Calculated properties

Crystal  Symmetry  Functional  Magnetic moment [μB/atom]
Co2IrO4  Pbca  r2SCAN+U  0.00
cubic AuFe₃  Pm3̄m  DFT-r2SCAN  2.19
orthorhombic ordered W₄.₇₅Mo₀.₂₅Si  Pmmm  DFT-r2SCAN  0.00
triclinic ORuZr₆  P1̄  DFT-r2SCAN  0.00
MnFeAl2Rh4O12  P-6m2  r2SCAN+U  0.00
Zn3HfS5  Pnma  r2SCAN+rVV10  0.00
cubic Bi₂O₃ (bismuth oxide)  Fd3̄m  DFT-r2SCAN  0.00
triclinic F₇FeNi₂  P1̄  r2SCAN+U  0.07